Crystal & Space group & System & Theory & Remark & Result \\
\hline
m-hafnium(IV) oxide & - & interstitial Cu atom adjacent to a substitutional C impurity at the O site (Cu_{i}–C_{O}), charge -1, on the O site with 4 Hf at 2.14 to 2.25 Å, atom: C with 1 Cu at 1.92 Å and 4 Hf at 2.13 to 2.22 Å, part of the defect & r²SCAN & - & C Bader charge q (ground state) -1.76 e \\
4H-SiC & P63mc & Al on Si's site next to F on C's site, 4H polytype, charge +2, on the C site with 4 Si at 1.89 Å and the Si site with 4 C at 1.89 to 1.90 Å & r²SCAN & - & net Bader charge of one carbon atom located 2.3 Å from the centre of the defect -2.78 e; net Bader charge of one carbon atom located 2.4 Å from the centre of the defect -2.78 e; net Bader charge of one carbon atom located 2.5 Å from the centre of the defect -2.78 e; net Bader charge of one silicon atom located 2.5 Å from the centre of the defect 2.78 e; net Bader charge of one silicon atom located 2.8 Å from the centre of the defect 2.65 e; net Bader charge of one silicon atom located 2.9 Å from the centre of the defect 2.76 e \\
Cu(111) (clean surface) & - & C atom (in C10H14CuO4; bonded to H, 2 C and Cu) of the adsorbed product of the step Cu(acac)2 → Cu(acac)* + acac*, adsorbate coverage of 1.14 per nm² & r2SCAN on r2SCAN+rVV10 geometries & the product may have lower forms & ground-state q_Bader(C) -0.12 e; q_Bader(C) with the core hole (hole charge included) -1.25 e; Bader electrons gained by the adsorbate upon core-hole creation (overestimates the charge transfer) 0.68 \\
bare Mo(110) & - & C atom (bonded to 2 H and C, and to 3 Mo of the surface; one of 2 alike) of intact adsorbed (2,4-dimethylpentadienyl)(ethylcyclopentadienyl)ruthenium, coverage 0.89 per nm² & r2SCAN on r2SCAN+rVV10 geometries & partly dissociated, with a bond stretched by over 18% & ground-state q_Bader(C) -0.49 e; q_Bader(C) with the core hole (hole charge included) -1.24 e; Bader electrons gained by the adsorbate upon core-hole creation (overestimates the charge transfer) 0.78; peak-to-peak variation of the initial-state carbon 1s shift among like atoms 0.12 eV \\
TiO2(101) (anatase, clean surface) & - & C atom (bonded to 3 H and Al; one of 2 alike) of intact adsorbed AlMe2(OiPr), adsorbate coverage of 0.86 per nm² & r2SCAN on r2SCAN+rVV10 geometries & - & ground-state q_Bader(C) -0.60 e; q_Bader(C) with the core hole (hole charge included) -1.36 e; Bader electrons gained by the adsorbate upon core-hole creation (overestimates the charge transfer) 0.12; peak-to-peak variation of the initial-state carbon 1s shift among like atoms 0.21 eV \\
α-cristobalite SiO2(101) with 4.9 single silanols per nm² & - & C atom (in C12H14O3Y; bonded to 3 H and C; one of 2 alike) of the adsorbed product of the step O-Y(MeCp)2* + O3 → O-Y(MeCp)(MeCpO3)* (earlier: Y(MeCp)3 binds at O-H and loses MeCp as MeCpH), coverage 0.61 per nm² & r2SCAN on r2SCAN+rVV10 geometries & the product may have lower forms & ground-state q_Bader(C) 0.03 e; q_Bader(C) with the core hole (hole charge included) -1.12 e; Bader electrons gained by the adsorbate upon core-hole creation (overestimates the charge transfer) 0.05; peak-to-peak variation of the initial-state carbon 1s shift among like atoms 0.34 eV \\
ruthenium (0001) bearing a complete H adlayer in the fcc positions & - & C atom (bonded to 3 F, and to Ru of the surface) of intact adsorbed CF3, adsorbate coverage of 0.99 per nm² & r2SCAN on r2SCAN+rVV10 geometries & at best metastable, as a reacted form is lower & ground-state q_Bader(C) 1.69 e; q_Bader(C) with the core hole (hole charge included) 0.92 e; Bader electrons gained by the adsorbate upon core-hole creation (overestimates the charge transfer) 0.66 \\
α-aluminum(III) oxide & - & substitutional Ca impurity at the Al site adjacent to a substitutional C impurity at the O site (Ca_{Al}–C_{O}), charge +1, atom: C with 2 O at 1.51 to 1.56 Å, 2 Al at 1.92 to 1.93 Å and 1 Ca at 2.46 Å, part of the defect & r²SCAN & - & C Bader charge q (ground state) -0.52 e \\
hydroxylated monoclinic ZrO2(-111), with 4.5 bridging OH per nm² & - & C atom (in C3H9NOZr; bonded to 3 H and N) of the adsorbed product of the step (O)2Zr(NEtMe)2* + H2O → (O)2Zr(NEtMe)(OH)* + HNEtMe (earlier: Zr(NEtMe)4 binds at O-H and loses NEtMe as HNEtMe, then the grafted group loses NEtMe as HNEtMe to another O-H), coverage 0.75 per nm² & r2SCAN on r2SCAN+rVV10 geometries & the product may have lower forms & ground-state q_Bader(C) 0.39 e; q_Bader(C) with the core hole (hole charge included) -0.75 e; Bader electrons gained by the adsorbate upon core-hole creation (overestimates the charge transfer) 0.17 \\
bare Si0.5Ge0.5(100) in the p(2×2) buckled-dimer reconstruction & - & C atom (in C8H13Pt; bonded to H, 2 C and Pt) of reacted Pt(MeCp)Me3 (split into C8H13Pt (on Ge and Si) and CH3 (on Si)), adsorbate coverage of 0.82 per nm² & r2SCAN on r2SCAN+rVV10 geometries & one random arrangement of the alloy; other products may be lower & ground-state q_Bader(C) -0.11 e \\
bare (0001)-oriented β-Si3N4 surface & - & C atom (bonded to 3 H and N; C-N 1.49 Å; one of 7 alike) of intact adsorbed Sn(NMe2)4, adsorbate coverage of 0.67 per nm² & r2SCAN on r2SCAN+rVV10 geometries & the surface is metastable, as it has a lower form & ground-state q_Bader(C) 0.32 e; q_Bader(C) with the core hole (hole charge included) -0.80 e; Bader electrons gained by the adsorbate upon core-hole creation (overestimates the charge transfer) 0.18; peak-to-peak variation of the initial-state carbon 1s shift among like atoms 1.03 eV \\